DFT results

- α-AlNaO₂ (R3̄m): r²SCAN+rVV10 bulk modulus 153 GPa